{"formula": "Ga-Zn-O in the amorphous phase (Ga:Zn at. ratio 1:5)", "case": "O atom (of a hydroxyl; neighbours Zn at 2.02 Å (which has 4 O), Zn at 2.10 Å (4 O), Zn at 2.10 Å (4 O); H at 0.968 Å; 0.97 Å from the defect) at an O vacancy holding two H (charge +2; as one H on metal and a hydroxyl; the missing O was bonded to 1 Ga and 3 Zn; nearest metals Ga at 1.8 Å, Zn at 1.9 Å, Zn at 2.5 Å, Ga at 3.2 Å and Zn at 3.2 Å)", "xc": "HSE06 on r2SCAN geometries", "remark": "such values missed their lab check; a learned potential made the glass", "oxygen-17 quadrupolar coupling C_Q [MHz]": -6.80, "EFG tensor asymmetry": 0.40}
{"formula": "a-InGaZnO (In:Ga:Zn = 3:2:1)", "case": "O atom (bonded to 2 In and 1 Ga; 2.63 Å from the defect) at an O vacancy holding two H (charge +2; as one H on metal and a hydroxyl; the missing O was bonded to 3 In and 1 Ga; nearest metals In at 2.1 Å, In at 2.2 Å, Ga at 2.4 Å, In at 2.4 Å and Ga at 3.7 Å)", "xc": "LAK on r2SCAN geometries", "remark": "such values missed their lab check; a learned potential made the glass", "oxygen-17 quadrupolar coupling C_Q [MHz]": 4.69}
{"formula": "amorphous In-Ga-Zn oxide (In:Ga:Zn = 1:3:6)", "case": "O atom (bonded to 4 Zn; 3.48 Å from the defect) at an O vacancy (charge +2; the missing O was bonded to 1 Ga and 3 Zn; nearest metals Zn at 2.0 Å, Zn at 2.5 Å, Zn at 2.8 Å, Zn at 2.8 Å and Ga at 3.0 Å)", "xc": "LAK on r2SCAN geometries", "remark": "such values missed their lab check; a learned potential made the glass; includes a lasting rearrangement of the glass", "oxygen-17 quadrupolar coupling C_Q [MHz]": -1.59}
{"formula": "a-InGaZnO (In:Ga:Zn = 2:3:1)", "case": "O atom (bonded to 4 In; 2.73 Å from the defect) at interstitial H (charge -1; as H on metal; nearest metals In at 1.8 Å, In at 2.1 Å, Ga at 2.7 Å, Ga at 2.8 Å and In at 3.2 Å)", "xc": "HSE06 on r2SCAN geometries", "remark": "such values missed their lab check; a learned potential made the glass; the structure isn't a minimum in HSE06; usually not the lowest form at this charge; includes a lasting rearrangement of the glass", "oxygen-17 quadrupolar coupling C_Q [MHz]": 1.16}
{"formula": "In-Ga-O in the amorphous phase (In:Ga at. ratio 2:1)", "case": "O atom (bonded to 3 In and 1 Ga; 3.94 Å from the defect) at an O vacancy holding one H (charge -1; as H on metal; the missing O was bonded to 2 In and 1 Ga; nearest metals Ga at 1.6 Å, In at 1.9 Å, In at 2.4 Å, In at 3.1 Å and Ga at 3.1 Å)", "xc": "LAK on r2SCAN geometries", "remark": "such values missed their lab check; a learned potential made the glass; metals trap two of the electrons, and in HSE06 such forms are almost never as stable as charge +1; the sign means little, as η is near 1", "oxygen-17 quadrupolar coupling C_Q [MHz]": -1.61}
{"formula": "amorphous In-Ga oxide (In:Ga = 1:5)", "case": "O atom (bonded to 3 Ga; to 4 Ga without the defect; 3.64 Å from the defect) at an O vacancy holding one H (charge +1; as H on metal; the missing O was bonded to 1 In and 2 Ga; nearest metals Ga at 1.7 Å, In at 2.2 Å, Ga at 2.8 Å, Ga at 3.0 Å and Ga at 3.3 Å)", "xc": "HSE06 on r2SCAN geometries", "remark": "such values missed their lab check; a learned potential made the glass; includes a lasting rearrangement of the glass", "oxygen-17 quadrupolar coupling C_Q [MHz]": 4.38}
{"formula": "In-Ga-O in the amorphous phase (In:Ga at. ratio 3:1)", "case": "O atom (bonded to 3 In and 1 Ga; 3.99 Å from the defect) at an O vacancy (charge +2; the missing O was bonded to 3 In and 1 Ga; nearest metals In at 2.0 Å, In at 2.0 Å, Ga at 2.2 Å, In at 2.6 Å and Ga at 3.7 Å)", "xc": "DFT (r2SCAN)", "remark": "such values missed their lab check; a learned potential made the glass", "oxygen-17 quadrupolar coupling C_Q [MHz]": -2.46, "EFG tensor asymmetry": 0.44}
{"formula": "amorphous In-Ga-Zn oxide (In:Ga:Zn = 4:1:1)", "case": "O atom (bonded to 2 In and 1 Ga at 1.82 to 2.14 Å), defect-free, quenched sample 5", "xc": "LAK on r2SCAN geometries", "remark": "such values missed their lab check; a learned potential made the glass; the sign means little, as η is near 1", "oxygen-17 quadrupolar coupling C_Q [MHz]": -4.51}
{"formula": "amorphous In-Ga oxide (In:Ga = 1:1)", "case": "O atom (bonded to 1 In and 2 Ga; 2.67 Å from the defect) at an O vacancy (charge 0; the missing O was bonded to 1 In and 2 Ga; nearest metals In at 1.5 Å, Ga at 1.8 Å, Ga at 2.5 Å, Ga at 3.0 Å and Ga at 3.6 Å)", "xc": "DFT (r2SCAN)", "remark": "such values missed their lab check; a learned potential made the glass", "oxygen-17 quadrupolar coupling C_Q [MHz]": 5.92, "EFG tensor asymmetry": 0.39}
{"formula": "In-Ga-O in the amorphous phase (In:Ga at. ratio 1:2)", "case": "O atom (bonded to 2 In and 2 Ga; 2.91 Å from the defect) at an O vacancy (charge 0; the missing O was bonded to 3 Ga; nearest metals Ga at 1.5 Å, Ga at 1.5 Å, Ga at 2.4 Å, Ga at 3.0 Å and Ga at 3.0 Å)", "xc": "LAK on r2SCAN geometries", "remark": "such values missed their lab check; a learned potential made the glass", "oxygen-17 quadrupolar coupling C_Q [MHz]": 3.45}
{"formula": "low-density amorphous structure of InGaZnO4 at 5.53 grams per cubic centimetre", "case": "O atom (bonded to 2 In and 1 Ga; 2.59 Å from the defect) at interstitial H (charge +1; as a hydroxyl; nearest metals In at 2.5 Å, In at 2.6 Å, Ga at 2.9 Å, In at 3.2 Å and In at 3.5 Å)", "xc": "LAK on r2SCAN geometries", "remark": "such values missed their lab check; a learned potential made the glass", "oxygen-17 quadrupolar coupling C_Q [MHz]": 4.12}
{"formula": "amorphous In-Zn oxide (In:Zn = 5:1)", "case": "O atom (bonded to 4 In at 2.06 to 2.42 Å), defect-free, quenched sample 6", "xc": "LAK on r2SCAN geometries", "remark": "such values missed their lab check; a learned potential made the glass", "oxygen-17 quadrupolar coupling C_Q [MHz]": 3.16}
{"formula": "a-InGaZnO (In:Ga:Zn = 5:1:6)", "case": "O atom (bonded to 4 Zn; 3.86 Å from the defect) at an O vacancy (charge 0; the missing O was bonded to 1 In, 1 Ga and 2 Zn; nearest metals Ga at 1.4 Å, Zn at 1.6 Å, Zn at 1.7 Å, In at 2.7 Å and Zn at 3.3 Å)", "xc": "DFT (r2SCAN)", "remark": "such values missed their lab check; a learned potential made the glass; the sign means little, as η is near 1", "oxygen-17 quadrupolar coupling C_Q [MHz]": 1.52, "EFG tensor asymmetry": 0.90}
{"formula": "Ga-Zn-O in the amorphous phase (Ga:Zn at. ratio 1:1)", "case": "O atom (bonded to 3 Ga; 2.65 Å from the defect) at interstitial H (charge -1; as a hydroxyl; nearest metals Ga at 2.4 Å, Ga at 2.6 Å, Zn at 2.7 Å, Ga at 2.8 Å and Ga at 2.8 Å)", "xc": "HSE06 on r2SCAN geometries", "remark": "such values missed their lab check; a learned potential made the glass; metals trap two of the electrons", "oxygen-17 quadrupolar coupling C_Q [MHz]": 6.03}
{"formula": "a-InGaZnO (In:Ga:Zn = 3:1:1)", "case": "O atom (bonded to 4 In; 3.45 Å from the defect) at an O vacancy (charge 0; the missing O was bonded to 2 In and 2 Zn; nearest metals Zn at 1.4 Å, Zn at 1.5 Å, In at 2.4 Å, In at 2.6 Å and Zn at 3.6 Å)", "xc": "LAK on r2SCAN geometries", "remark": "such values missed their lab check; a learned potential made the glass", "oxygen-17 quadrupolar coupling C_Q [MHz]": 3.50}
{"formula": "amorphous In2O3", "case": "O atom (bonded to 4 In; 3.00 Å from the defect) at an O vacancy holding two H (charge +2; as one H on metal and a hydroxyl; the missing O was bonded to 4 In; nearest metals In at 2.1 Å, In at 2.1 Å, In at 2.4 Å, In at 2.6 Å and In at 3.5 Å)", "xc": "HSE06 on r2SCAN geometries", "remark": "such values missed their lab check; a learned potential made the glass", "oxygen-17 quadrupolar coupling C_Q [MHz]": 1.18}
{"formula": "In-Zn-O in the amorphous phase (In:Zn at. ratio 1:3)", "case": "O atom (bonded to 2 In and 2 Zn; 2.53 Å from the defect) at an O vacancy with one H 3.4 Å away (charge -1; as H on metal; the missing O was bonded to 3 In and 1 Zn; the metals nearest to the vacant site are In at 1.7 Å, Zn at 2.0 Å, Zn at 2.2 Å, Zn at 2.7 Å and Zn at 3.0 Å)", "xc": "LAK on r2SCAN geometries", "remark": "such values missed their lab check; a learned potential made the glass; it may ionize in a larger cell; metals trap two of the electrons, and in HSE06 such forms are almost never as stable as charge +1", "oxygen-17 quadrupolar coupling C_Q [MHz]": -2.69}
{"formula": "amorphous In-Zn oxide (In:Zn = 2:1)", "case": "O atom (bonded to 3 In and 1 Zn; 2.94 Å from the defect) at an O vacancy (charge 0; the missing O was bonded to 3 In and 1 Zn; nearest metals In at 2.0 Å, In at 2.1 Å, In at 2.5 Å, Zn at 2.8 Å and In at 3.0 Å)", "xc": "DFT (r2SCAN)", "remark": "such values missed their lab check; a learned potential made the glass; it may ionize in a larger cell", "oxygen-17 quadrupolar coupling C_Q [MHz]": 2.40, "EFG tensor asymmetry": 0.50}
{"formula": "Ga-Zn-O in the amorphous phase (Ga:Zn at. ratio 2:1)", "case": "O atom (bonded to 1 Ga and 2 Zn at 1.82 to 1.93 Å), defect-free, quenched sample 7", "xc": "r2SCAN with semicore states", "remark": "such values missed their lab check; a learned potential made the glass", "oxygen-17 quadrupolar coupling C_Q [MHz]": 3.15}
{"formula": "amorphous In-Ga-Zn oxide (In:Ga:Zn = 2:1:1)", "case": "O atom (bonded to 1 In, 1 Ga and 1 Zn at 1.88 to 2.19 Å), defect-free, quenched sample 8", "xc": "LAK on r2SCAN geometries", "remark": "such values missed their lab check; a learned potential made the glass", "oxygen-17 quadrupolar coupling C_Q [MHz]": 3.79}
{"formula": "amorphous In-Zn oxide (In:Zn = 1:5)", "case": "O atom (bonded to 1 In and 3 Zn at 1.92 to 2.17 Å), defect-free, quenched sample 3", "xc": "LAK on r2SCAN geometries", "remark": "such values missed their lab check; a learned potential made the glass", "oxygen-17 quadrupolar coupling C_Q [MHz]": 2.51}
{"formula": "a-InGaZnO (In:Ga:Zn = 1:4:1)", "case": "O atom (neighbours Ga at 1.86 Å (which has 4 O), Ga at 1.94 Å (5 O), Zn at 2.05 Å (4 O), Zn at 2.17 Å (4 O); 2.48 Å from the defect) at an O vacancy holding one H (charge -1; as H on metal; the missing O was bonded to 3 Ga and 1 Zn; nearest metals Ga at 1.5 Å, Ga at 1.8 Å, Zn at 2.2 Å, Ga at 2.4 Å and Zn at 3.4 Å)", "xc": "HSE06 on r2SCAN geometries", "remark": "such values missed their lab check; a learned potential made the glass; it may ionize in a larger cell; metals trap two of the electrons, and in HSE06 such forms are almost never as stable as charge +1", "oxygen-17 quadrupolar coupling C_Q [MHz]": -3.25, "EFG tensor asymmetry": 0.46}
{"formula": "amorphous In-Zn oxide (In:Zn = 1:1)", "case": "O atom (bonded to 2 In and 2 Zn at 2.00 to 2.17 Å), defect-free, quenched sample 7", "xc": "LAK on r2SCAN geometries", "remark": "such values missed their lab check; a learned potential made the glass", "oxygen-17 quadrupolar coupling C_Q [MHz]": -2.29}
{"formula": "Ga-Zn-O in the amorphous phase (Ga:Zn at. ratio 1:2)", "case": "O atom (bonded to 2 Ga and 2 Zn at 1.88 to 2.08 Å), defect-free, quenched sample 6", "xc": "r2SCAN with semicore states", "remark": "such values missed their lab check; a learned potential made the glass", "oxygen-17 quadrupolar coupling C_Q [MHz]": -2.23}